DFT results

A neutral Te vacancy defect (site 1 of 2) in Zn₄SSeTe₂ (I-4) (32-atom supercell, referenced to the pure elements) was studied in DFT (PBEsol), where its energy of formation equals 3.0 eV. intermetallic Sr₂Ir₃PtGa₄ (P-4m2) was studied in TM, where its average DOS within approximately ±0.4 eV of the Fermi level equals 0.376 states/eV per atom. the intermetallic Pt₂CuIn₄(11-20) surface (R-3m) (film 10.7 angstroms in thickness) was studied in MS0 (remark: doubtful: it includes the strain energy of another functional's geometry), where its surface energy per unit area equals 1.0 J/m^2. intermetallic Ta₄FePt (P4/mcc) was studied in PET-OMat-S (machine-learned potential), where its average volume per atom equals 17 Å^3/atom. Within HSE06 hybrid DFT, Ge incorporated on the Sb sublattice (site 2 of 3) in Ga₅Al₂P₄Sb₃ (Cm) (1 of 9 replaced) is found to have a calculated energy gap between occupied and unoccupied states of 0.000 eV. Within SevenNet-0 (machine-learned potential), the lithium zinc hafnium sulfide Li₂ZnHfS₄ (P-42m) is found to have an elastic stiffness coefficient c44 of 19.24 GPa, a max. Γ phonon freq. (computed cell) of 358.4 1/cm, a ν (Hill average) of 0.330, an aggregate compressional wave velocity V_P of 4.021 km/s, an aggregate shear-wave velocity V_S of 2.026 km/s and a θ_D from elastic constants of 242.3 K. Within r2SCAN meta-GGA, the lanthanum zinc nitride LaZn₃N₃ (P6₃/mmc) is found to have a lattice parameter a of 3.497 Å and a c of 17.64 Å. Within OFR2, Sr incorporated on the Ba sublattice in barium osmium indium oxide Ba₂OsInO₆ (Fm-3m) (1 of 8 replaced) (remark: not the ground state; doubtful: it includes the strain energy of another functional's geometry) is found to have a substitution energy E_sub of 0.3 eV. Y incorporated on the Gd sublattice in C15 GdNi₂ (1 of 8 replaced) was studied in DFT (PBEsol), where its lattice parameter a equals 7.076 Å, its average distance from the dopant site to its 16 nearest neighbors equals 2.964 Å and its ΔV/V (per-atom volumes) equals -0.036 %. Within HSE06 hybrid DFT, the strontium hafnium oxide Sr₄Hf₄O₁₁ (Pmm2) is found to have a calculated band gap of 1.1 eV. intermetallic Ni₆Cu₅Al (Immm) was studied in SevenNet-0 (machine-learned potential) (remark: without LO-TO splitting), where its maximum zone-center phonon frequency (no LO-TO splitting) equals 327 1/cm. Within r2SCAN meta-GGA, the intermetallic V₂RhPd₂(1 0 1) surface (I4/mmm) (film 8.0 angstroms in thickness) (remark: doubtful) is found to have a net magnetic moment μ of 0.3 μB/atom. Within PBEsol+DMFT, fcc Fe is found to have a largest screened d-shell local moment in the paramagnetic phase of 1.650 μB and a largest unscreened (instantaneous) d-shell local moment of 2.355 μB. Within rVV10+U, Cl incorporated on the O sublattice in UOTe (P4/nmm) (1 of 8 replaced) (remark: doubtful) is found to have an average DOS within approximately ±0.4 eV of the Fermi level of 0.226 states/eV per atom and a spin polarisation in the vicinity of the Fermi level of 47.78 %. Within rev-vdW-DF2, Hf incorporated on the Zr sublattice (next to 1 N) in Zr₂Nb₂CN (P4mm) (doped with 25% hafnium) is found to have an average DOS within approximately ±0.4 eV of the Fermi level of 0.702 states/eV per atom. The (0 1 0) face of technetium phosphide TcP₃ (Pnma) (film 4.6 angstroms in thickness) was studied in HSE06 hybrid DFT, where its E_vac − E_VBM equals 4.5 eV. Within HSE06 hybrid DFT, a neutral Y-on-Ag antisite (6-fold site) in YAg5 (F-43m) (24-atom cell) is found to have an average DOS within approximately ±0.4 eV of the Fermi level of 0.374 states/eV per atom. Within EAM (force field), the intermetallic Co₄PdNi(11-20) surface (P3m1) (film 7.6 angstroms in thickness) is found to have a surface energy per unit area of 2.0 J/m^2. the MoReS₂Te₂(1 1 0) surface (Imm2) (film 5.0 angstroms in thickness) was studied in r2SCAN meta-GGA, where its mean nearest-neighbor separation equals 2.474 Å, its separation of the film's two opposite outermost atomic planes equals 3.901 Å and its shortest interatomic distance equals 2.311 Å. Within HSE06 hybrid DFT, a neutral vanadium vacancy defect (site 2 of 2) in tantalum niobium vanadium carbide Ta₃NbV₂C₆ (P4mm) (48-atom supercell, referenced to the pure elements) (remark: doubtful: it includes the strain energy of another functional's geometry) is found to have an energy of formation of 4.2 eV. A 2D slab of tin molybdenum selenide SnMoSe₄ (Cm) (number of layers: 1) was studied in r2SCAN meta-GGA, where its work function φ equals 5.6 eV. the intermetallic MgNi₂In₄(11-20) surface (R-3m) (film 10.7 angstroms in thickness) was studied in HSE06 hybrid DFT, where its average DOS within approximately ±0.2 eV of the Fermi level equals 0.374 states/eV per atom. the tantalum nickel silicide TaNiSi (P-62m) was studied in DFT (PBEsol), where its average DOS within approximately ±0.4 eV of the Fermi level equals 0.679 states/eV per atom. the strontium hafnium iron oxide Sr₃HfFe₂O₉ (P-3m1) was studied in DFT-LDA, where its net magnetic moment μ equals 0.4 μB/atom. Within WC, intermetallic InAl₈ (I4/mmm) (remark: doubtful) is found to have an average DOS within approximately ±0.4 eV of the Fermi level of 0.441 states/eV per atom. Within DFT (PBEsol), the (100) surface of CaMgCu (Pbcm) (17.1 Å film) is found to have an average DOS within approximately ±0.2 eV of the Fermi level of 0.602 states/eV per atom. Within WC, the (10-10) face of cesium strontium manganese bromide Cs₂SrMnBr₆ (P-3m1) (film 6.7 angstroms in thickness) is found to have an E_vac − E_VBM of 4.9 eV. Within SevenNet-l3i5 (machine-learned potential), a neutral La antisite on the Ni site (site 2 of 3) in La₂Ni₄GeSi₃ (P-4m2) (30-atom supercell, referenced to the pure elements) is found to have an energy of formation of 3.4 eV. Zr₁₀Mo₁₀B₂C₁₃ (P-1) (near pair) was studied in DFT-LDA (remark: doubtful: it includes the strain energy of another functional's geometry), where its energy of the pair relative to the two isolated defects equals 0.005 eV. Te incorporated on the I sublattice in NaICl₂ (R-3m) (1 of 7 replaced) was studied in r2SCAN+SOC, where its calculated energy gap between occupied and unoccupied states equals 0.447 eV. A substitutional Sr atom in Mo (doped with 6.25% strontium) was studied in DFT (PBEsol), where its average DOS within approximately ±0.4 eV of the Fermi level equals 0.640 states/eV per atom. Within DFT (PBEsol), the (100) surface of IrAgGe2 (Pmn21) (5.5 Å film) is found to have a work function φ of 4.4 eV.